Calculated properties

- MgCo (Fd3̄m), neutral Co vacancy defect (Vac(Co)) (site 1 of 2), supercell of 24 atoms, under cobalt-rich conditions: TM (remark: doubtful: it includes the strain energy of another functional's geometry) defect formation enthalpy ΔHf 1.60 eV
- Sc₂Te₃ (scandium(III) telluride) (P2₁/m), (010) surface, 10.1 Å thick film: MS1 (remark: doubtful: it includes the strain energy of another functional's geometry) E_surf 0.57 J m-2
- In₈P₆AsSb (Pm), neutral In interstitial (Inᵢ), 32-atom simulation cell: vdW-DF calculated HOMO-LUMO energy gap ΔEHL 0.000 eV
- Pt₅Ni, slab cut parallel to the (010) plane, ≈12 Å thick, Pt → Cu substitution at the outermost Pt sites: PBEsol+DMFT largest long-lived d-shell local moment in the paramagnetic state 0.387 μB, largest unscreened (instantaneous) d-shell local moment 1.035 μB, quasiparticle mass renormalisation 1.319
- (100) Au₃Ag₂In surface (Pmmn), 4.8 Å thick film: DFT-PBEsol E_surf 0.86 J m-2
- L12 TiRh₃, Pb dopant on a Ti site (Pb(Ti)), 1-in-8 replacement: DFT-PBEsol electronic density of states near the Fermi level (within about 0.4 eV) 0.876 states/eV per atom
- MgHf₅Ir₆ (C2/m), Fe dopant on an Ir site (Fe(Ir)) (next to 6 Hf, 4 Ir and 2 Mg), 1-in-12 replacement: SCAN+rVV10 substitution energy E_sub 1.65 eV
- Y3Pt12Sn (P4/mmm), neutral Sn interstitial, 32-atom cell: DFT-HSE06 electronic density of states near the Fermi level (within about 0.4 eV) 0.303 states/eV per atom
- (100) beta-TiCu₄ surface, 6.7 Å thick film: DFT-HSE06 (remark: doubtful: it includes the strain energy of another functional's geometry) E_surf 1.81 J m-2
- NbCoTe₂ (P3m1), ultrathin sheet, N = 3 layers: rVV10 (remark: doubtful) work function 4.89 eV
- (110) Ti₄NbCN₄ surface (I4/mmm), 8.5 Å thick film: DFT-PBEsol E_surf 1.52 J m-2
- Ba₄Fe₃PbO₁₂ (Im3̄m), La dopant on a Ba site (La(Ba)), 1-in-8 replacement: N12 electronic density of states near the Fermi level (within about 0.4 eV) 0.373 states/eV per atom, total spin magnetic moment of the cell 21.92 μB, largest local magnetic moment (spin contribution) 2.878 μB
- YScAl2 (P4/mmm): DFT-r2SCAN calculated band gap Eg 0.00 eV
- Ti₃AlC (R3̄m), Se dopant on a C site (Se(C)), 1-in-7 replacement: DFT-r2SCAN a-axis length 5.981 Å, c 7.335 Å, average of the 6 shortest interatomic distances from the doping site 2.334 Å, per-atom volume change ΔV/V0 4.672 %
- KEuSiS₄ (P2₁/m), Ga dopant on a Si site (Ga(Si)), 1-in-4 replacement: DFT-HSE06 (remark: doubtful) total spin magnetic moment of the cell 26.5 μB
- Na₃TeH (P6₃/mmc): mBJ calculated maximum gap around the Fermi energy 4.199 eV, calculated HOMO-LUMO energy gap ΔEHL 4.199 eV
- tetragonal zircon bismuth vanadate: DFT-r2SCAN G_VRH 37.67 GPa, VRH Young's modulus 102.7 GPa, C11 208.8 GPa, C12 46.97 GPa, C13 90.94 GPa, C33 286.8 GPa
- W₂Mo₁₃ (P1̄), neutral W vacancy defect (Vac(W)), 30-atom simulation cell: r²SCAN+SOC electronic density of states near the Fermi level (within about 0.4 eV) 0.603 states/eV per atom
- PtNi₃Al₄ (I4/mmm), Sn dopant on an Al site (Sn(Al)), 1-in-16 replacement: DFT-HSE06 substitution energy E_sub 1.64 eV
- (100) Zr₃Al₂ surface (P4₂/mnm), 3.8 Å thick film: DFT-HSE06 electronic density of states near the Fermi level (within about 0.2 eV) 0.947 states/eV per atom
- Ca₂BiAs (P4/mmm), Sn dopant on a Bi site (Sn(Bi)), 1-in-8 replacement: r²SCAN+SOC substitution energy E_sub 0.32 eV
- YCoAl₂, slab cut parallel to the (001) plane, ≈14 Å thick, Al → Ga substitution at the outermost Al sites: DFT-r2SCAN calculated band gap Eg 0.00 eV
- RbAg₂FeV₂O₈ (P3̄), neutral vanadium-on-Ag antisite defect, 42-atom supercell, referenced to the pure elements: DFT-r2SCAN (remark: not the ground state; doubtful) defect formation enthalpy ΔHf -2.51 eV
- Cd₄ZnSTe₄ (Cm), neutral Zn-on-Cd antisite defect (Zn(Cd)) (site 2 of 4), 30-atom simulation cell: DFT-r2SCAN mean outward relaxation of the nearest neighbours around the defect -0.149 Å, maximum atomic displacement in the host lattice 0.172 Å
- ZrZn₃ (P6₃/mmc): WC electronic density of states near the Fermi level (within about 0.2 eV) 0.402 states/eV per atom
- CsTiTe₂ (C2/c), neutral Ti vacancy defect (Vac(Ti)), 32-atom simulation cell: DFT-HSE06 calculated maximum gap around the Fermi energy 1.388 eV, calculated HOMO-LUMO energy gap ΔEHL 1.388 eV, total spin magnetic moment of the cell 4 μB, largest local magnetic moment (spin contribution) 0.950 μB
- SiO₂ (silica) (I4̄2d), Pt dopant on a Si site (Pt(Si)), 1-in-16 replacement: revTPSS (remark: doubtful: it includes the strain energy of another functional's geometry) substitution energy E_sub 11.12 eV
- (010) TaIr₅ surface (Cmmm), 5.8 Å thick film: vdW-DF2 calculated band gap Eg 0.00 eV
- Sc₄ZrTaCo₆ (I4/mmm): DFT-r2SCAN electronic density of states near the Fermi level (within about 0.4 eV) 0.407 states/eV per atom, electron spin polarization in an energy window around EF 52.55 %, G_VRH 74.27 GPa, VRH Young's modulus 185.5 GPa, largest local magnetic moment (spin contribution) 1.245 μB, Sc₂ZrCo₃–Sc₂TaCo₃ mixing energy (P4/mmm endmembers as reference) 5.485 meV per atom
- Sn₂PtSe₅S (Cm): rev-vdW-DF2 calculated band gap Eg 0.22 eV
- (010) PbBiO₂F surface (P2₁/m), 7.7 Å thick film: r²SCAN+rVV10 EA 2.04 eV
- YbZnPb, (10-10) film, about 8 Å thick: HSE12 electronic density of states near the Fermi level (within about 0.2 eV) 0.475 states/eV per atom